Compound & Space group & Case & Functional & κ_lat (a axis) [W/m·K] & Phonon thermal conductivity along b [W/m·K] & LTC along the c-axis [W/m·K] \\
\hline
AlIrBr6 & C2 & at 300 K & r2SCAN+rVV10 & 6.5 & 6.2 & 1.6 \\